rev-vdW-DF2 predicts that anatase titanium(IV) oxide (-1.2% uniaxial strain along [001]) has a lowest q = 0 optical phonon frequency ν_opt (minus sign if imaginary) of 121.2 cm^-1. DFT (PBE) gives In2ScAlN4 [Cm] (on the lattice of In2GaAlN4) a lowest q = 0 optical phonon frequency ν_opt (minus sign if imaginary) of 89.55 cm^-1, a ⟨ε_∞⟩ of 6.398 and a n_∞ (orientational average) of 2.529.